formula; space group; system; method; remark; result; experimental value
B2 ScAl; Pm-3m, No. 221; -; DFT-r2SCAN; -; "C44 98.39 GPa; ν (Hill average) 0.260"; -
BaSr2Ti3O9; P-3m1; +1.5% biaxial strain in the (0001) plane; DFT-PBEsol; -; "E_strain 5.939 meV/atom; half-trace of the in-plane stress tensor (compression negative) 5.434 GPa"; -
Hf5CuSn3; P63/mcm, No. 193; pressure: 2 GPa; DFT-r2SCAN; -; computed electronic band gap 0.0 eV; -
MoTiTe4; P4/mmm, No. 123; ε_biax = -0.75% in the (001) plane; DFT-PBEsol; -; computed electronic band gap 0.0 eV; -
AgIn; P-6m2; -; DFT-PBEsol; -; formation enthalpy 0.0 eV atom⁻¹; -
YbMnO2; R-3m, No. 166; -; PET-OMat-S (machine-learned potential); not the ground state; bulk elastic modulus 110 GPa; -
Mn3CuZn4; Im-3m, No. 229; ε_biax = -3% in the (111) plane; DFT-PBEsol; -; magnetic moment 0.0 μ_B/atom; -
RuNi3Ge2Si2; Pm, No. 6; -; optB88-vdW; -; computed electronic band gap 0.0 eV; -
Sb2Ge3O9; -; freestanding sheet, uniaxial ΔL/L0 = +1.5% along the in-plane direction orthogonal to a shortest lattice vector; SevenNet-l3i5 (machine-learned potential); -; "E_strain 0.404 meV/atom; uniaxial stress (tension positive) 0.265 N/m"; -
InAuSb2; P3m1, No. 156; in the unit cell of InGaSb2; DFT-PBE; -; "average DOS within approximately ±0.2 eV of the Fermi level 0.868 states/eV per atom; C11 42.19 GPa; C12 36.76 GPa; C13 49.22 GPa; C33 45.04 GPa; C44 0.63 GPa"; -
WMo3O12; -; sheet, +2% biaxial strain in its plane; DFT-PBE; -; conduction-band effective mass 0.86 m_e; -
MnFe2Ni9; P4/mmm; -0.5% biaxial strain in the (001) plane; DFT-PBEsol; -; computed electronic band gap 0.0 eV; -
α-sodium disulfide; -; -; PET-OMat-S (machine-learned potential); -; formation enthalpy -0.8 eV atom⁻¹; formation enthalpy = -1.0288 eV/atom (β, single crystal, 298.15 K)
CdMnTe2; Cm, No. 8; uniaxial [100] strain of +1.5%; DFT-HSE06; -; largest local magnetic moment (spin contribution) 4.428 μ_B; -
Ba2LaTaO6; C2/m, No. 12; -; DFT-PBEsol; -; "D_calc 7.237 g/cc; average nearest-neighbor distance 2.169 Å; unit-cell parameter a 10.45 Å; cell length b 6.045 Å; c-axis length 6.131 Å; angle β between the conventional lattice vectors a and c 125.1 deg"; -
W3MoO12; I4mm, No. 107; pressure: 3 GPa; DFT-PBEsol; -; cell volume per atom 14 Å³/atom; -